Compound & Space group & Method & net magnetic moment μ [μ_B/atom] \\
\hline
GaTi6N4 & Cmcm & r2SCAN & 0.00 \\
SrNi2Ge & P63/mmc & r2SCAN+rVV10 & 0.00 \\
Sr4UN4 & C2/m & r2SCAN+rVV10 & 0.06 \\
BaTa4O6 & P4/mmm & HSE06 & 0.00 \\